Computed values

Compound & Space group & Case & Theory & Lowest zone-center optical phonon frequency (negative if imaginary) [cm⁻¹] \\
\hline
In2Ga2PSbAs2 & No. 6 & same cell size and shape as In2Al2PSbAs2 & GGA-PBEsol & 49.37 \\
CoPt8 & No. 139 & - & r²SCAN & 92.60 \\
AgK2Rb2F5 & No. 12 & - & PET-MAD-S 1.6+D3(BJ) (machine-learned potential) & 48.85 \\
CaNi4O8 & No. 166 & ε_biax = +1% in the (0001) plane & r²SCAN & 145.3 \\
In3GaSe3S & Cm & at 2 GPa & rVV10 & 42.02 \\
Sc2SbS & No. 166 & - & HSE & 171.1 \\
Cd3Hg3Se2Te4 & Cm & - & PET-MAD-S 1.6 (machine-learned potential) & 17.78 \\
TaNbAsP & Pc & +0.5% biaxial strain in the (010) plane & GGA-PBEsol & 115.6 \\